Computed values

a polar o-phase (Pca21) Hf0.5Zr0.5O2 (111) layer between two grounded Pt (111) contacts (6 cation planes thick, ordered alloy, fcc Pt strained to fit the film, abrupt single-domain model, polarization counted from cubic fluorite, polarized from bottom to top, with one O vacancy just under cation plane 2 from the bottom (by its place in the cubic fluorite), on a site that is fourfold in the bulk, one per 45 Å², neutral cell) was studied in r²SCAN+rVV10 (remark: not checked against measurements; an electrode reconstructed; includes a local reversal of the film's polarization), where its defect formation energy of the vacancy (chemical potential from O2 at 0 K, no correction applied) equals 3.92 eV.
Within r²SCAN on HSE06 geometries, a molybdenum-for-aluminum substitution in wurtzite aluminum nitride [#186] (charge -1, spin 2, about C1 symmetry, nucleus: Al with 4 N at 1.82 to 1.91 Å, 3.11 Å from the atom with the most spin) is found to have a ²⁷Al quadrupolar coupling constant of -4.83 MHz and a spin density integrated over the atom's Voronoi cell of 0.052 electrons.
The reaction Si-O + H2S → Si-SH + H-O of one molecule with one Si-O bond in amorphous La2Si2O7 (at one 1.61 Å bond picked for a low transition state, with the attacked Si bonded to 4 O, and the leaving O to 1 Si and 2 La at angles of 99° and 109° to the bond) was studied in PBE0-D3(BJ) on r²SCAN+rVV10 geometries (remark: barely checked against measurements; a learned potential made the glass; other bonds change too; probably about 0.2 eV too low, to judge by coupled cluster on molecules; the search is unsure in glasses with a metal; the attacked bond doesn't fully break), where its ΔE‡ (relative to the separated gas molecule and glass) equals 1.43 eV.
P-doped wurtzite GaN (4.17% anion substitution) (stress: 0, cell: Ga48P2N46, polarization switching: homogeneous, path: via layered hexagonal) was studied in HSE06 on r²SCAN+rVV10 geometries (remark: not checked against measurements), where its energy barrier to polarisation reversal, ΔEb equals 509.4 meV per formula unit.
An O atom (bonded to 1 Al at 1.76 Å and 2 Mo at 2.06 to 2.10 Å; 3.6 Å from the defect's centre; 1.9 Å into the amorphous Al2O3 from the electrode's outer plane) at interstitial C (in the electrode's outer plane) in a stack of amorphous Al2O3 layer between (110)-oriented molybdenum electrodes with an additional 6.2 oxygen atoms per square nanometre was studied in LAK ΔSCF on r²SCAN geometries (remark: atoms' shifts narrowly missed their lab check; one small model of the interface; the stack has a lower, rebuilt form; includes a wider rearrangement of the stack), where its O 1s chemical shift relative to the same atom in the absence of the defect equals -0.66 eV.
Within HSE06 on r²SCAN geometries, a Ga atom (with a share of the trapped electrons; neighbours O at 1.85, 2.01 and 2.08 Å; nearest metal Zn at 2.57 Å; 1.59 Å from the defect) at an O vacancy with one H 2.1 Å away (charge -1; as H on metal; the missing O was bonded to 1 In, 1 Ga and 1 Zn; the metals nearest to the vacant site are Zn at 1.5 Å, Ga at 1.6 Å, In at 2.4 Å, Ga at 3.1 Å and Zn at 3.3 Å) in amorphous indium gallium zinc oxide with an atomic ratio of In:Ga:Zn = 1:3:2 (remark: such values missed their lab check; a learned potential made the glass; the structure isn't a minimum in HSE06; metals trap two of the electrons, and in HSE06 such forms are almost never as stable as charge +1) is found to have a ⁷¹Ga quadrupole coupling C_Q (eQV_zz/h) of -30.0 MHz and an electric-field-gradient (EFG) asymmetry η of 0.59.
O-deficient site (V_O) with added N close to the a-ZrO2/a-SiO2 interface (d_int = 1.2 Å (in a-ZrO2, from interface #1)) was studied in HISS (remark: one site in one model; not checked against measurements), where its nitrogen binding energy (positive when bound, relative to the free atom) for a charge-conserving reaction at q = 0 equals 5.64 eV and its binding energy of N relative to a free N atom (positive if bound), Fermi level at the CBM of amorphous ZrO2 equals 8.92 eV.
Within LDA + Kubo-Greenwood on PBEsol geometries, amorphous Rh35Ti65 (melt-quenched, atoms at rest) (remark: the same calculation in r2SCAN missed its lab check on glasses; a learned potential made the glass) is found to have a ρ(T → 0) of 145 μΩ cm.
Within r²SCAN+rVV10//rev-vdW-DF2, Al(CH3)Cl* dissociation to Al(CH3)* + Cl* on the (110) face of Al-terminated D0₂₃ (ZrAl3-type) ZrAl3 (remark: this method puts whole depositions too far uphill) is found to have a ΔE_rxn (species adsorbed separately) of -0.11 eV.
Vacancy-mediated platinum diffusion in copper dialuminide [#140] (starting pair Pt_Al–V_Al, lowest pair with Pt at Cu's site, elemental or spontaneous-vacancy rich limits, no competing compounds) was studied in RPBE on r²SCAN geometries (remark: the same calculation in r2SCAN missed its lab check; diffusion in real samples may be far faster), where its diffusion activation energy at the equilibrium vacancy concentration under Cu-rich conditions equals 1.54 eV and its diffusion activation energy at the equilibrium vacancy concentration under Al-rich conditions equals 1.77 eV.
The band of the O-H stretch of hydrogen-bonded OH bonded to Si (mixed with the O-H stretch of hydrogen-bonded OH bonded to Hf and Si; one mode per cell) at the reacting site after the step O-HfI3* + H2O → O-HfI2(OH)* + HI (earlier: HfI4 binds at O-H and loses I as HI) on hydroxylated α-cristobalite SiO2(101) (single silanols, 4.9 OH/nm²) (computational cell 1.6 nm² in area) was studied in rev-vdW-DF2 (remark: the product may have lower forms), where its average bond length for the stretching mode equals 0.989 Å.
Within DFT-r2SCAN, a threefold-coordinated Ge with a dangling bond, bonded to two Ge and one Si, near the interface of SiO2 on strain-relaxed Si0.25Ge0.75(001) (0.5 Å into the Si0.25Ge0.75 from interface 2, total charge 0, reaction: Ge• + HF → Ge-F + H) (remark: one path at one site in one model; the released atom ends up bonded, not free; not checked against measurements) is found to have an initial-state energy relative to the isolated neutral dangling bond and gas-phase HF of -0.15 eV, an ETS − E(DB⁰) − E(HF, gas) of 1.06 eV and a ΔEFS vs. DB⁰ + HF(g) of -0.33 eV.
Within DFT-r2SCAN, S diffusion along the Σ3 (111)[1-10] symmetric tilt grain boundary in fcc Ir (remark: this method missed its lab check; the defect probably lies lower away from the boundary) is found to have an activation energy in the easiest direction minus the bulk value of -0.12 eV and a ΔQ + E_seg for the direction of lowest activation energy, with ΔQ = Qgb − Q_bulk of -0.33 eV.
Within DD-r²SCAN, an aluminum-for-hafnium substitution neighboring a tantalum-for-hafnium substitution in hafnium oxide [#29] (ground-state structure at each charge state q) (remark: not checked against measurements) is found to have a relaxation volume of the defect with charge 0 of -6.5 Å3, a slope of the defect formation energy versus biaxial strain in the (001) plane (tensile positive) for charge state 0 of 111 meV/% and a strain coefficient of the formation energy for uniaxial stress along [100], tension positive, charge state q = 0 of -11 meV/%.
CH3N on η2-CuAl(001), Al/Cu termination, axes chosen so that b < c < a was studied in RPBE//rev-vdW-DF2 (remark: the same calculation in rev-vdW-DF2 missed its lab check), where its formation energy referenced to gas-phase CH4, NH3 and H2 equals 1.22 eV.
Within HSE06 on r²SCAN geometries, an O atom (neighbours Ga at 1.81 Å (which has 3 O), Ga at 1.88 Å (5 O), In at 2.12 Å (5 O); 2.1 Å from the defect) at an O vacancy with one H 3.6 Å away (charge -1; as H on metal; the missing O was bonded to 1 In, 2 Ga and 1 Zn; the metals nearest to the vacant site are Ga at 1.3 Å, In at 1.7 Å, Zn at 2.7 Å, Ga at 3.1 Å and Zn at 3.3 Å) in amorphous In-Ga-Zn oxide (In:Ga:Zn = 2:1:3) (remark: such values missed their lab check; a learned potential made the glass; metals trap two of the electrons, and in HSE06 such forms are almost never as stable as charge +1) is found to have an oxygen-17 quadrupolar coupling C_Q of 5.26 MHz and an electric-field-gradient (EFG) asymmetry η of 0.28.